{"compound": "monoclinic Ag2Mo5", "space_group": "C2/m, monoclinic", "method": "PBEsol", "volume [Å³ per atom]": 15.7}
{"compound": "trigonal ZnLiNaS2", "space_group": "P3m1, trigonal", "method": "PET-OMat-S (machine-learned potential)", "volume [Å³ per atom]": 18.7}